Simulation summary

tetragonal Co4Hf4Si7 (space group I4/mmm, No. 139) by LAK => average DOS within approximately ±0.4 eV of the Fermi level 0.375 states/eV per atom
trigonal Ga2ScB3As6 (space group P3m1, No. 156) by DFT-PBE (remark: doubtful) => average DOS within approximately ±0.4 eV of the Fermi level 0.221 states/eV per atom
orthorhombic SbBr4 (space group Cmmm, No. 65) by r2SCAN+rVV10 (remark: doubtful) => average DOS within approximately ±0.4 eV of the Fermi level 0.208 states/eV per atom
Fe3MnPt3Ni5 (space group Pmmm) by WC => average DOS within approximately ±0.4 eV of the Fermi level 0.942 states/eV per atom, spin polarization near EF -43.61 %, maximum local spin moment 3.310 μ_B
trigonal TiTa5Al2C4 (space group P3m1, No. 156) by DFT-PBE => average DOS within approximately ±0.4 eV of the Fermi level 0.276 states/eV per atom
Nb3WO8 (space group P2/m), +2% biaxial strain in the (001) plane, other dimensions held by SCAN => average DOS within approximately ±0.4 eV of the Fermi level 0.440 states/eV per atom
T′-La-438 by revPBE (remark: doubtful) => average DOS within approximately ±0.4 eV of the Fermi level 0.293 states/eV per atom
monoclinic NbWHf2O8 (space group Cm, No. 8), in the unit cell of NbWTi2O8 by DFT (LDA) => average DOS within approximately ±0.4 eV of the Fermi level 0.180 states/eV per atom
cubic Au6AsPO8 (space group P23, No. 195) by vdW-DF (remark: doubtful) => average DOS within approximately ±0.4 eV of the Fermi level 0.279 states/eV per atom
monoclinic TaSn3Se8 (space group P2/m, No. 10), +1% equibiaxial strain in (010) by r2SCAN+rVV10 => average DOS within approximately ±0.4 eV of the Fermi level 0.174 states/eV per atom
NbZr3O8 (space group P-4m2) by DFT-PBEsol (remark: doubtful) => average DOS within approximately ±0.4 eV of the Fermi level 0.254 states/eV per atom
Nb4TaVC2N4 (space group Cm), +1% uniaxial strain along [100] by DFT-PBEsol => average DOS within approximately ±0.4 eV of the Fermi level 0.475 states/eV per atom, strain energy 1.449 meV/atom, longitudinal stress in uniaxial tension (+) or compression (−) 4.480 GPa
trigonal Ta4WVC6 (space group P3m1, No. 156) by DFT-PBE => average DOS within approximately ±0.4 eV of the Fermi level 0.383 states/eV per atom
orthorhombic SrYCoO4 (space group Cmmm, No. 65), Amm2 configuration, 67% heteroatomic pairs by vdW-DF-cx (remark: doubtful) => average DOS within approximately ±0.4 eV of the Fermi level 0.331 states/eV per atom, spin polarization near EF -6.08 %, maximum local spin moment 0.072 μ_B
tetragonal VNbO4 (space group I-4m2, No. 119), ISPIN = 1 by DFT-PBE => average DOS within approximately ±0.4 eV of the Fermi level 0.462 states/eV per atom
tetragonal HfV2H4 (space group I4_1/a, No. 88), -1% equibiaxial strain in (100) by DFT-PBE => average DOS within approximately ±0.4 eV of the Fermi level 0.481 states/eV per atom, strain energy 1.370 meV/atom, average of the two in-plane principal stresses (tension taken as positive) -2.497 GPa
tetragonal LiVO2 (space group I4_1/amd, No. 141) by DFT (LDA) => average DOS within approximately ±0.4 eV of the Fermi level 0.564 states/eV per atom, maximum local spin moment 1.405 μ_B
KRuO4 (space group I41/a), +4.5% biaxial strain in the (110) plane, other dimensions held by DFT-PBEsol (remark: doubtful: the average over energy may be far from the value at the Fermi level itself, and can even change the other way) => average DOS within approximately ±0.4 eV of the Fermi level 0.544 states/eV per atom, spin polarization near EF 56.46 %
tetragonal MnFe2Pt9 (space group P4/mmm, No. 123) by LDA (VWN) => average DOS within approximately ±0.4 eV of the Fermi level 0.981 states/eV per atom, spin polarization near EF -19.96 %, maximum local spin moment 3.661 μ_B
W3MoSi8 (space group C2/m) by DFT-PBEsol => average DOS within approximately ±0.4 eV of the Fermi level 0.127 states/eV per atom
orthorhombic ordered Cu2Sb0.25As0.75 (space group Amm2, No. 38) by PBE+D3 => average DOS within approximately ±0.4 eV of the Fermi level 0.333 states/eV per atom
orthorhombic Mg2ScV (space group Pmmm, No. 47), ISPIN = 1 by DFT-r2SCAN => average DOS within approximately ±0.4 eV of the Fermi level 1.271 states/eV per atom
trigonal Si3C (space group P3m1, No. 156), 4.5 GPa by DFT-PBE => average DOS within approximately ±0.4 eV of the Fermi level 0.270 states/eV per atom
C14 Fe2Ta by DFT-PBE => average DOS within approximately ±0.4 eV of the Fermi level 1.302 states/eV per atom, spin polarization near EF -10.43 %, maximum local spin moment 1.348 μ_B